Computed values

According to HSE06, Ca2SiGeO6 (space group Fm-3m) (remark: doubtful: the cell and its end members may not have kept one structure) has a ΔH_mix relative to CaSiO₃ (Pm3̄m) and CaGeO₃ (Pm3̄m) of 1.197 meV/atom.